* gaseous SnH2(OMe2), name: (dimethyl ether)dihydridotin: G0W0@ωB97X-D3(BJ)//ωB97X-D3(BJ) binding energy of occupied level 1 (counted from the highest, with levels of like energy grouped) 7.9 eV
* gaseous MnCp(C2H4)(CO)2, name: dicarbonyl(cyclopentadienyl)(ethylene)manganese: G0W0@ωB97X-D3(BJ)//ωB97X-D3(BJ) (remark: not checked against measurements) binding energy of occupied level 1 (counted from the highest, with levels of like energy grouped) 7.6 eV, binding energy of occupied level 2 (counted from the highest, with levels of like energy grouped) 7.7 eV, binding energy of occupied level 3 (counted from the highest, with levels of like energy grouped) 9.5 eV, binding energy of occupied level 4 (counted from the highest, with levels of like energy grouped) 10.3 eV, binding energy of occupied level 5 (counted from the highest, with levels of like energy grouped) 12.6 eV, binding energy of occupied level 6 (counted from the highest, with levels of like energy grouped) 12.9 eV
* gaseous LaCl2(OiPr), name: dichloro(isopropoxo)lanthanum: G0W0@ωB97X-D3(BJ)//ωB97X-D3(BJ) (remark: not checked against measurements) binding energy of occupied level 1 (counted from the highest, with levels of like energy grouped) 10.3 eV, binding energy of occupied level 2 (counted from the highest, with levels of like energy grouped) 10.9 eV, binding energy of occupied level 3 (counted from the highest, with levels of like energy grouped) 11.1 eV, binding energy of occupied level 4 (counted from the highest, with levels of like energy grouped) 11.2 eV, binding energy of occupied level 5 (counted from the highest, with levels of like energy grouped) 11.5 eV, binding energy of occupied level 6 (counted from the highest, with levels of like energy grouped) 11.7 eV
* gaseous Mo(CO)3, name: tricarbonylmolybdenum: G0W0@ωB97X-D3(BJ)//ωB97X-D3(BJ) (remark: not checked against measurements) binding energy of occupied level 1 (counted from the highest, with levels of like energy grouped) 8.0 eV, binding energy of occupied level 2 (counted from the highest, with levels of like energy grouped) 8.3 eV, binding energy of occupied level 3 (counted from the highest, with levels of like energy grouped) 14.1 eV, binding energy of occupied level 4 (counted from the highest, with levels of like energy grouped) 14.6 eV, binding energy of occupied level 5 (counted from the highest, with levels of like energy grouped) 15.1 eV, binding energy of occupied level 6 (counted from the highest, with levels of like energy grouped) 17.8 eV
* gaseous Si(NHtBu)2, name: bis(tert-butylamido)silicon: G0W0@ωB97X-D3(BJ)//ωB97X-D3(BJ) binding energy of occupied level 1 (counted from the highest, with levels of like energy grouped) 8.2 eV, binding energy of occupied level 2 (counted from the highest, with levels of like energy grouped) 8.5 eV, binding energy of occupied level 3 (counted from the highest, with levels of like energy grouped) 10.0 eV, binding energy of occupied level 4 (counted from the highest, with levels of like energy grouped) 11.6 eV, binding energy of occupied level 5 (counted from the highest, with levels of like energy grouped) 12.0 eV, binding energy of occupied level 6 (counted from the highest, with levels of like energy grouped) 12.2 eV
* gaseous GeH(NMe2)2, name: bis(dimethylamido)hydridogermanium: G0W0@ωB97X-D3(BJ)//ωB97X-D3(BJ) (remark: not checked against measurements) binding energy of occupied level 1 (counted from the highest, with levels of like energy grouped) 7.0 eV, binding energy of occupied level 2 (counted from the highest, with levels of like energy grouped) 8.1 eV, binding energy of occupied level 3 (counted from the highest, with levels of like energy grouped) 8.6 eV, binding energy of occupied level 4 (counted from the highest, with levels of like energy grouped) 8.9 eV, binding energy of occupied level 5 (counted from the highest, with levels of like energy grouped) 9.8 eV, binding energy of occupied level 6 (counted from the highest, with levels of like energy grouped) 11.6 eV
* gaseous GeOF, name: fluorooxogermanium: G0W0@ωB97X-D3(BJ)//ωB97X-D3(BJ) (remark: not checked against measurements) binding energy of occupied level 1 (counted from the highest, with levels of like energy grouped) 11.4 eV, binding energy of occupied level 2 (counted from the highest, with levels of like energy grouped) 11.6 eV, binding energy of occupied level 3 (counted from the highest, with levels of like energy grouped) 12.0 eV, binding energy of occupied level 4 (counted from the highest, with levels of like energy grouped) 12.5 eV, binding energy of occupied level 5 (counted from the highest, with levels of like energy grouped) 12.7 eV, binding energy of occupied level 6 (counted from the highest, with levels of like energy grouped) 14.0 eV
* gaseous nOctSH, name: 1-octanethiol: G0W0@ωB97X-D3(BJ)//ωB97X-D3(BJ) binding energy of occupied level 1 (counted from the highest, with levels of like energy grouped) 9.2 eV, binding energy of occupied level 2 (counted from the highest, with levels of like energy grouped) 11.0 eV, binding energy of occupied level 3 (counted from the highest, with levels of like energy grouped) 11.4 eV, binding energy of occupied level 4 (counted from the highest, with levels of like energy grouped) 11.8 eV, binding energy of occupied level 5 (counted from the highest, with levels of like energy grouped) 11.9 eV, binding energy of occupied level 6 (counted from the highest, with levels of like energy grouped) 12.2 eV